Calculated properties

Compound	Space group	System	Method	Remark	Result
TiAgZnIn	Cmm2	-	r²SCAN	-	volume 17.3 Å³/atom
Sc₂CoIn	P4/mmm	-0.5% biaxial strain parallel to (100)	HSE	-	lowest optical phonon at the zone centre (negative if imaginary) 123.3 cm⁻¹
KZrF5	Immm	-1.5% biaxial strain in the (001) plane	DD-r2SCANH	-	computed band gap 12.78 eV
In₂O₃ (diindium trioxide)	Pbcn	ε_biax = +3% in the (010) plane, all other strains zero	PBE0-1/3	-	lowest optical phonon at the zone centre (negative if imaginary) 96.10 cm⁻¹
Sr₂ScTaO₆	R3̄	-	LC-ωPBE	-	computed smallest direct gap 10.73 eV
BaZnSi₃	I4̄m2	constrained to the BaZnAl₃ lattice	GGA-PBEsol	-	density of states within about 0.2 eV of the Fermi level 0.399 states/eV per atom; Drude plasma energy (mean over directions) 4.407 eV; Drude plasma energy (in the basal plane) 4.762 eV; Drude plasma energy (along c) 3.592 eV; resistivity times mean free path, ρλ (mean over directions) 18.04 10⁻¹⁶ Ω m²; resistivity times mean free path, ρλ (in the basal plane) 16.32 10⁻¹⁶ Ω m²
BeCd4S5	I-4	-	MACE-MPA-0 (machine-learned potential)	without LO-TO splitting	highest zone-center phonon 443 cm-1
luzonite Cu₃AsS₄	-	-	GGA-PBEsol	-	density of states within about 0.2 eV of the Fermi level 0.181 states/eV per atom
BaAs	P-62m	on the lattice of BaSb	HSE	-	computed smallest direct gap 1.105 eV
MnRu₃Ga₂	P3̄m1	-	SevenNet-0 (machine-learned potential)	without LO-TO splitting	highest zone-center phonon 207 cm-1
B₂PAs	P4̄m2	under 4 GPa pressure	r²SCAN	without LO-TO splitting	highest zone-center phonon 785 cm-1
FeIn2Si	P63/mmc	-	WC	-	magnetic moment 0.23 μB/atom
HgZnCdSe₃	Cc	-	GGA-PBEsol	-	formation energy -0.47 eV/atom
LiScPb₂O₆	R3	-	r²SCAN	-	electron effective mass 0.42 m_e
SrGeF₆ (strontium hexafluorogermanate)	Fm3̄m	-	r²SCAN	-	formation energy -3.30 eV/atom
In₂SiO	R3̄m	-	GGA-PBEsol	-	bulk modulus 77 GPa